Calculated properties

According to HISS+SOC, tetragonal In2CuAuTe4 (I-4) has a theoretical bandgap energy of 0.72 eV.
According to vdW-DF3-opt2, orthorhombic Ga3AlAsBi3 (Pmm2) (at the lattice parameters of Ga3AlAsSb3) has a theoretical bandgap energy of 0.00 eV.
At the r2SCAN+SOC level, Ba2Cu (I4/mmm) shows a theoretical bandgap energy of 0.00 eV.
At the HSE06 level, TiMnSb (P4/nmm) shows a theoretical bandgap energy of 0.00 eV.